Calculated properties

Q: What does r2SCANh give for triclinic Mn$_{4}$Mg$_{5}$Li$_{17}$N$_{16}$ (P1) (remark: the magnetic order is undecided)?
A: The total magnetic moment per atom is 0.2 μB per atom.